GGA-PBEsol run on TiFe2Ga [P4/mmm, no. 123] (remark: doubtful) finished: spin polarization around the Fermi energy = -26.01 %
TM run on Cr4CoRh [Pmma, no. 51], superlattice with a 2 + 2 repeat finished: spin polarization around the Fermi energy = -0.38 %, largest atomic spin magnetic moment = 1.150 μ_B